Computed values

rhombohedral In3ScO6 in R3, #146, -0.75% (0001) biaxial strain
functional: MACE-MPA-0+D3(BJ) (machine-learned potential)
cell volume per atom: 12.6 Å³/atom

monoclinic BaSnF6 in P2/m, #10
functional: DFT-PBE
cell volume per atom: 16.9 Å³/atom